Crystal, Symmetry, Theory, Intraband plasma frequency [eV], Fermi-surface rms average of vF [×10⁵ m/s], Bulk resistivity × electron mean free path [×10⁻¹⁶ Ω m²], Minimum plasma frequency [eV], Largest principal plasma frequency [eV], Resistivity scaling figure of merit ρλ for the best axis [×10⁻¹⁶ Ω m²]
Ta4GaAlB2, P-6m2, DFT-r2SCAN, 3.78, 6.14, 22.6, 3.33, 3.98, 21.8
ZrNiRhPd, Pmmm, DFT-r2SCAN, 4.24, 3.88, 12.9, 3.96, 4.45, 11.4
Ti5Fe4Ni, P4/mmm, DFT-r2SCAN, 3.80, 3.90, 14.1, 3.34, 4.01, 12.4
Pd8Au2In, "C2/m, monoclinic", DFT-r2SCAN, 4.32, 3.85, 12.9, 3.87, 4.80, 11.9
SrAu3Ga, P63/mmc, DFT-r2SCAN, 4.64, 7.55, 19.3, 4.59, 4.75, 16.9
Hf5Al3, "P6_3/mcm, hexagonal", DFT-r2SCAN, 2.42, 2.33, 21.2, 2.31, 2.63, 17.2
Ta2FeNi, Amm2, DFT-r2SCAN, 2.25, 3.04, 34.7, 1.82, 2.59, 27.1
Ba2PtP2, C2/m, r2SCAN+rVV10, 2.31, 3.53, 38.1, 0.87, 3.71, 16.4
La2AlSi, "P2_1/m, monoclinic", DFT-r2SCAN, 2.07, 3.35, 40.8, 0.92, 2.94, 21.8
Pd12Cu6Al, "R-3, rhombohedral", DFT-r2SCAN, 3.55, 3.22, 17.2, 3.09, 4.32, 12.3
Mg2PtAu4, "I4/mmm, tetragonal", DFT-r2SCAN, 3.83, 7.39, 29.2, 2.25, 4.42, 23.8
LaRhAuSi2, "I-4m2, tetragonal", DFT-r2SCAN, 4.56, 4.70, 12.3, 4.01, 5.49, 9.63